Calculated properties

- amorphous In-Ga-Zn-O (In:Ga:Zn = 1:1:4), Zn atom (with a share of the trapped electrons; neighbours O at 2.04, 2.07 and 2.11 Å; nearest metal Zn at 2.67 Å; 1.57 Å from the defect) at an O vacancy holding one H (charge -1; as H on metal; the missing O was bonded to 1 Ga and 2 Zn; nearest metals Zn at 1.6 Å, Zn at 1.7 Å, Zn at 2.1 Å, Zn at 2.2 Å and Zn at 3.3 Å): r²SCAN (remark: not checked against measurements; a learned potential made the glass; it may ionize in a larger cell; metals trap two of the electrons, and in HSE06 such forms are almost never as stable as charge +1; includes a lasting rearrangement of the glass; without the cell's charged background, about 0.2 eV higher per unit of positive charge; with the core hole its sign may differ) Zn 1s binding energy shift in the initial-state approximation, relative to the Zn mean in the pristine film 0.64 eV, change in the atom's initial-state Zn 1s binding energy on introducing the defect 0.82 eV